DFT results

Sr2IrH5 [I4mm, #107] by DFT (PBEsol) => lowest optical-branch frequency at the BZ center (negative for an imaginary mode) 112.6 1/cm
Al2NP [Pmc21, #26] by DFT (PBEsol) => formation energy per atom -0.87 eV per atom
antimony sulfide bromide [C2/m, #12], at 2 GPa by DD-r2SCANH => calculated lowest direct bandgap 2.445 eV; vs measured: SbSBr (Pnma) at ambient pressure: optical gap 2.22 eV (optical absorption)
TaIrCo [P63/mmc, #194] by DFT (PBEsol) => lowest optical-branch frequency at the BZ center (negative for an imaginary mode) 113.5 1/cm
HfO2 [P42/nmc], at 2.5 GPa by DFT (PBEsol) => bulk modulus B0 221 GPa; vs measured: HfO2 (PbCl2 type, Pnma) at ambient pressure: bulk modulus 340 GPa
K4ZnNiSe4 [C2/m, #12] by HSE06 hybrid DFT => formation energy per atom -0.98 eV per atom
WC-type niobium(III) nitride, +2.4% shear strain between [11-20] and [0001] by DFT (PBEsol) (remark: without LO-TO splitting) => maximum zone-center phonon frequency (no LO-TO splitting) 566 1/cm
Hf3Ga5 [Pmmm, #47] by HSE06 hybrid DFT => bulk modulus B0 112 GPa